First-principles data

Ti4V4Fe15Si9 in F-43m, no. 216, double counting: fixed, bands: pbesol, kelvin: 600 by PBEsol+DMFT at 600 K with a fixed double counting, paramagnetic, with an assumed rate for phonons (remark: sensitive to the assumed scattering) → S(600 K) from paramagnetic DMFT -63 uV/K